Computed values

When SrCo2Al9 in I4_1/amd, #141 is calculated with r²SCAN, the interband ε2 (3 eV) is 22 and the interband ε2 (5 eV) is 7.9.

Experimentally, KF (Fm-3m) has a band gap of 11.0 eV (rock-salt, approximate). We ran HSE06 on rock-salt KF and found that its calculated band gap is 8.26 eV.